SrNiRhCu [R3m] by r²SCAN -> bulk modulus B 80 GPa
Y2AlF9 [P-3m1] by r²SCAN -> bulk modulus B 91 GPa
YSc2RhIn3Ge2 [Amm2] by r²SCAN -> bulk modulus B 95 GPa
GdIn [P4/mmm] by r²SCAN -> bulk modulus B 58 GPa